## tetragonal AuBr6Cs2Cu [I4/mmm], (100) facet, 15.1 Å slab
r²SCAN results
ionization potential: 6.01 eV

## monoclinic IrPTe [P2_1/c], (001) facet, 12.1 Å slab
r²SCAN results
ionization potential: 4.88 eV